Simulation summary

orthorhombic Mg2TaN3 (space group Cmc21)
functional: r2SCAN meta-GGA
bulk modulus B: 130 GPa

hexagonal ScAuIn (space group P-62c)
functional: r2SCAN meta-GGA
bulk modulus B: 104 GPa

Pd3Se2 (space group Cmcm)
functional: r2SCAN meta-GGA
bulk modulus B: 128 GPa

triclinic Hg3Cd8HfSe12 (space group P1)
functional: r2SCAN+rVV10
bulk modulus B: 38 GPa

Pd4Cu5Al (space group P4/mmm)
functional: r2SCAN meta-GGA
bulk modulus B: 172 GPa

2H-LiTaS2
functional: r2SCAN meta-GGA
bulk modulus B: 92 GPa

tetragonal LiMnZn6 (space group P4/mmm)
functional: r2SCAN meta-GGA
bulk modulus B: 79 GPa

orthorhombic BaRhBi (space group Pnma)
functional: r2SCAN meta-GGA
bulk modulus B: 59 GPa

tetragonal Ti2CuIn (space group I4/mmm)
functional: r2SCAN+rVV10
bulk modulus B: 121 GPa

tetragonal V5Ge2B (space group I4/mcm)
functional: r2SCAN meta-GGA
bulk modulus B: 202 GPa

tetragonal BiZr2O2 (space group I4/mmm)
functional: r2SCAN meta-GGA
bulk modulus B: 142 GPa

tetragonal Ta4NiGe (space group P4/mcc)
functional: r2SCAN meta-GGA
bulk modulus B: 222 GPa